[DD-r²SCAN] beta-silicon nitride [P6₃/m], technetium-for-silicon substitution (Tc_{Si}), total magnetic moment 3 μB for q = -4 and 2 μB for q = -5 (remark: one charge is never the lowest (negative U); an unsure charge correction): ΔQ (-4/-5) = 1.17 amu^½ Å, maximum atomic displacement between charge states -4 and -5 = 0.08 Å
[LAK on r²SCAN geometries] amorphous oxide with a metal composition of In:Ga:Zn = 4:1:1, In atom (bonded to 5 O and 1 H; to 6 O without the defect; 1.98 Å from the defect) at interstitial H (charge -1; as H on metal; nearest metals Ga at 1.6 Å, In at 2.0 Å, In at 3.1 Å, In at 3.3 Å and In at 3.4 Å) (remark: such values missed their lab check, which had only other elements; a learned potential made the glass; usually not the lowest form at this charge; includes a lasting rearrangement of the glass): ¹¹⁵In quadrupolar coupling constant C_Q = 203 MHz
[HSE06 on r²SCAN geometries] amorphous gallium-zinc oxide (2:1 Ga:Zn), Ga atom (bonded to 4 O; 3.58 Å from the defect) at an O vacancy holding two H (charge +2; as one H on metal and a hydroxyl; the missing O was bonded to 2 Ga and 1 Zn; nearest metals Zn at 1.7 Å, Ga at 1.8 Å, Ga at 3.1 Å, Ga at 3.3 Å and Ga at 3.3 Å) (remark: such values missed their lab check; a learned potential made the glass; includes a lasting rearrangement of the glass): quadrupole interaction constant C_Q of the ⁷¹Ga nucleus = -15.8 MHz
[r²SCAN] Si2CN4 [Aea2], interstitial Co: d_NN(Co–N) at q = +2 = 2.07 Å, d_NN(Co–N) at q = +1 = 2.13 Å, d_NN(Co–N) at q = 0 = 1.88 Å, d_NN(Co–C) at q = -2 = 1.87 Å, d_NN(Co–C) at q = -3 = 1.83 Å
[r²SCAN on HSE06 geometries] zinc-blende gallium arsenide [F4̄3m], sulfur-for-arsenic substitution adjacent to hydrogen at an interstitial site (S_{As}–Hᵢ), charge +1, spin 1/2, about C3v symmetry, nucleus: As with 4 Ga at 2.42 to 2.45 Å, 4.57 Å from the atom with the most spin, mean of 3 alike (remark: this charge is never the stable one; the isotropic part lacks core polarization; in a test radical the isotropic part was over 25% off the all-electron value): isotropic part of the ⁷⁵As hyperfine interaction = 30.4 MHz, ⁷⁵As dipolar hyperfine coupling A_dip (A∥ = A_iso + 2A_dip) = 14.6 MHz
[r²SCAN+rVV10] polar orthorhombic (Pca21) HfO2 with N on 1.56% of the anion sites and F on 1.56% of the anion sites, stress-free, Hf32O62NF cell, uniform polarization reversal through the tetragonal structure: average volume per cation in the transition-state structure = 33.17 Å^3, calculated electronic band gap (at the transition state) = 4.80 eV
[ωB97X-D3(BJ)] gas-phase ligand-exchange reaction RuCl₄ + AlH(CH₃)₂ → RuHCl₃ + Al(CH₃)₂Cl (remark: a ground state's spin is unsure): Ru–Cl bond distance (reacting bond, first reactant) = 2.16 Å, Mayer bond order of the reacting Ru-Cl bond in the first reactant = 1.10, Hirshfeld charge q_Ru in reactant 1 = 0.51 e
[r²SCAN] amorphous oxide with a metal composition of In:Ga:Zn = 3:1:1, O atom (bonded to 2 In, 1 Ga and 1 Zn; to 1 In, 1 Ga and 1 Zn without the defect; 2.96 Å from the defect) at an O vacancy holding two H (charge +2; as one H on metal and a hydroxyl; the missing O was bonded to 4 In; nearest metals In at 2.1 Å, In at 2.5 Å, In at 2.6 Å, In at 3.1 Å and In at 3.7 Å) (remark: such values missed their lab check; a learned potential made the glass; the sign means little, as η is near 1): oxygen-17 quadrupolar coupling C_Q = -2.63 MHz, asymmetry parameter of the nuclear quadrupole interaction = 0.93
[r²SCAN with semicore states] amorphous indium-gallium oxide (1:5 In:Ga), O atom (bonded to 1 In and 2 Ga at 1.83 to 2.12 Å), no defects, quench #6 (remark: such values missed their lab check; a learned potential made the glass): oxygen-17 quadrupolar coupling C_Q = 4.41 MHz
[r²SCAN] 3C-silicon carbide, beryllium-for-silicon substitution (Be_{Si}), total magnetic moment 2 μB for q = 0 and 1 μB for q = -1 (remark: the spin is unsure; such values missed their lab check): accepting-mode phonon energy ħΩ for charge state 0, along the 0/-1 configuration coordinate = 38 meV, reorganisation energy λ for q = -1, starting at the q = 0 equilibrium geometry = 0.31 eV, Huang–Rhys factor for lattice relaxation after the charge-state change 0 → -1, evaluated in charge state -1 = 4.0, accepting-mode phonon energy ħΩ for charge state -1, along the 0/-1 configuration coordinate = 68 meV
[r²SCAN] bixbyite indium oxide, germanium-for-indium substitution adjacent to a magnesium-for-indium substitution (Ge_{In}–Mg_{In}), charge 0, on the In site with 6 O at 2.18 Å and the In site with 6 O at 2.13 to 2.23 Å, atom: Mg with 6 O at 2.06 to 2.38 Å, part of the defect: ground-state Bader charge of Mg = 1.70 e
[r²SCAN] a-InGaZnO₄, O atom (bonded to 1 In, 1 Ga and 1 Zn; 2.80 Å from the defect) at an O vacancy with one H 3.5 Å away (charge -1; as H on metal; the missing O was bonded to 3 In and 1 Zn; the metals nearest to the vacant site are Zn at 1.5 Å, Zn at 1.7 Å, Zn at 1.8 Å, Zn at 2.4 Å and Zn at 3.2 Å) (remark: not checked against measurements; a learned potential made the glass; metals trap two of the electrons, and in HSE06 such forms are almost never as stable as charge +1; includes a lasting rearrangement of the glass; without the cell's charged background, about 0.2 eV higher per unit of positive charge; with the core hole its sign may differ): initial-state oxygen 1s core-electron binding energy minus its mean value in the film without defects = 0.04 eV, initial-state O 1s core-level binding energy shift relative to the same atom in the defect-free structure = -0.01 eV